DFT results

Crystal & Symmetry & System & Method & Directionally averaged tensile surface stress [N/m] \\
\hline
GaZr$_{4}$C$_{3}$ & P6$_{3}$/mmc & (10$\bar{1}$0)-oriented surface, terminated by Ga (out of Zr$_{2}$GaC$_{2}$) over 2 Zr (out of Zr$_{4}$C$_{2}$), 2 C (out of Zr$_{2}$GaC$_{2}$), Zr$_{2}$Ga (out of Zr$_{2}$GaC$_{2}$), Zr$_{2}$C$_{2}$ (out of Zr$_{4}$C$_{2}$), Zr$_{2}$C$_{2}$ (out of Zr$_{2}$GaC$_{2}$) and Zr$_{2}$GaC$_{2}$ & r2SCAN & 1.3 \\
Mo$_{2}$VS$_{4}$ & C2/m & (20$\bar{1}$)-oriented surface, terminated by S over S and Mo & r2SCAN & 1.0 \\
Nb$_{3}$NiSe$_{6}$ & P6$_{3}$22 & (10$\bar{1}$0)-oriented surface, terminated by half a plane of Nb$_{2}$Se$_{4}$ over NiNb$_{2}$Se$_{4}$ & r2SCAN & 0.6 \\
Sn$_{2}$Ni$_{2}$Mg & Pmmn & (010)-oriented surface, terminated by Sn2Ni2Mg over Sn2Ni2Mg & r2SCAN & 1.7 \\
Sn$_{7}$Ir$_{3}$ & Im$\bar{3}$m & (100)-oriented surface, terminated by half a plane of Sn over IrSn$_{4}$ & r2SCAN & 0.5 \\
ordered ZnSe$_{0.5}$S$_{0.5}$ & P3m1 & (11$\bar{2}$0)-oriented surface, terminated by Zn$_{2}$SeS over Zn$_{2}$SeS & r2SCAN & 0.2 \\
Mg$_{4}$BaSi$_{3}$ & P4/mmm & (102)-oriented surface, terminated by Mg over Si & r2SCAN & 0.8 \\
NbZrO$_{4}$ & I4$_{1}$md & (110)-oriented surface, terminated by 2 O over ZrNb & r2SCAN & 0.7 \\
Cd2Sn2As3P & C2 & (001) surface, ending in half a plane of As over Cd & r2SCAN+rVV10 & 1.4 \\
NiGdGe$_{3}$ & Cmmm & (131)-oriented surface, terminated by NiGe$_{3}$ over 2 Gd & r2SCAN & -0.1 \\
C8H9CoNO6 & P-1, #2 & (110) face, H (out of HON) termination above 2 H (out of 3 H), H (out of 3 H), ON (out of HON) and 2 H & r2SCAN+rVV10 & 0.1 \\
Au$_{4}$AgBa$_{2}$Sb$_{3}$ & P$\bar{4}$m2 & (112)-oriented surface, terminated by AuSb over Ba$_{2}$AgAu$_{2}$Sb & r2SCAN+rVV10 & 0.6 \\
TaSe$_{5}$ & Cmcm & (021)-oriented surface, terminated by Se over Se and Se & r2SCAN+rVV10 & -0.2 \\
Ta$_{5}$B$_{6}$ & Cmmm & (131)-oriented surface, terminated by B over TaB & r2SCAN & 4.5 \\
Hg & P6/mmm & (21$\bar{3}$1)-oriented surface, terminated by Hg over Hg and Hg & r2SCAN & 0.0 \\
ordered Na$_{0.5}$Li$_{1.5}$Ge & Pnma & (100)-oriented surface, terminated by Na over Li & r2SCAN & 0.0 \\